ZrIr2Au (space group P4/mmm) by PET-OMAD-S (machine-learned potential) => average volume per atom 15.8 Å³ per atom
ordered BaIn<sub>2.5</sub>Al<sub>1.5</sub> (space group P-4m2) by GGA-PBEsol (remark: doubtful) => average DOS within approximately ±0.2 eV of the Fermi level 0.280 states/eV per atom
PdAl<sub>2</sub> (space group Fm-3m), under 8 GPa by MEAM (force field) => average volume per atom 14.7 Å³ per atom
GaS (space group R-3m), under uniaxial strain of +2.4% in the [11-20] direction by r²SCAN => hole effective mass (harmonic mean over directions) 0.491 m_e